Computed values

Formula & Space group & Theory & Modulus of rigidity [GPa] & E [GPa] \\
\hline
CuPd$_7$Mn$_{13}$ & Imm2, no. 44 & DFT (r2SCAN) & 54 & 141 \\
Mo$_2$BeMgN$_4$ & R3m, no. 160 & DFT (r2SCAN) & 165 & 410 \\
ZnTiN2 & Pmc21 & DFT (r2SCAN) & 61 & 164 \\
MnLaSi$_2$ & Cmcm, no. 63 & DFT (r2SCAN) & 62 & 150 \\